First-principles data

Calculations on the etch step (*O)3SiCl + HCl(g) → (*O)2SiCl2 + *OH (HCl breaking the Si-O back bond) on α-cristobalite SiO2(101) surface with a coverage of 4.9 Cl/nm² (1.63 nm² surface cell) with RPBE//r2SCAN+rVV10 (remark: r2SCAN+rVV10 missed its lab check on barriers) yield an activation energy from the adsorbed state of 1.71 eV, an energy of the transition state with respect to the infinitely separated reactants of 1.92 eV, a reverse barrier height of 0.55 eV and an overall energy barrier (largest rise from any state to a later one) of 1.92 eV.